DFT results

Within r2SCAN molecular dynamics, one impact of a neutral 15 eV Ar atom on NH₂- and NH-containing a-Si₃N₄ in a rearranged atomic configuration (incident along the normal, aimed at a point 0.1 Å from the middle of the widest gap between the top atoms, on a line that passes 1.87 Å from H 2.1 Å below the top and 0.54 Å from N 3.1 Å below the top, slab at 0 K) (remark: the total energy wasn't well conserved; one trajectory, not a mean; a learned potential made the glass) is found to have a greatest recoil energy of any of the slab's Si atoms of 0.85 eV, a greatest recoil energy of any of the slab's N atoms of 4.60 eV and a greatest recoil energy of any of the slab's H atoms of 0.40 eV. One impact of a neutral 25 eV Ar atom on chlorine-terminated Si₀.₅Ge₀.₅ (100) in the 2×1 reconstruction with singly capped dimer atoms (incident along the normal, on a line that passes 1.58 Å from Cl 1.9 Å above the top and 1.82 Å from Si 2.5 Å below the top, slab at 0 K) was studied in r2SCAN molecular dynamics (remark: the total energy wasn't well conserved; one trajectory, not a mean), where its greatest recoil energy of any of the slab's Si atoms equals 1.40 eV, its greatest recoil energy of any of the slab's Ge atoms equals 2.26 eV and its greatest recoil energy of any of the slab's Cl atoms equals 3.88 eV.